Computed values

Compound	Symmetry	Theory	Remark	Formation energy [eV atom⁻¹]
BaSi6 (barium silicide)	Cmcm, No. 63	PBE+D3	-	-0.13
NbTi2Ni2Si3 (niobium titanium nickel silicide)	Pm, No. 6	LDA	doubtful: it includes the strain energy of another functional's geometry	-0.47
Ca2Zr2SSe5	Amm2, No. 38	PBE	-	-1.37
Pb3SeTe2	P-6m2, No. 187	PBE	-	-0.40